Computed values

rev-vdW-DF2 run on In4Ga2Te3Se3 (space group P3m1, No. 156), at 4 GPa (remark: doubtful: the gap is so narrow that the bands may be inverted) finished: hole eff. mass (directional harmonic avg.) = 0.181 m₀
r2SCAN run on Rb4AuH3 (space group Fmmm, No. 69) finished: hole eff. mass (directional harmonic avg.) = 0.644 m₀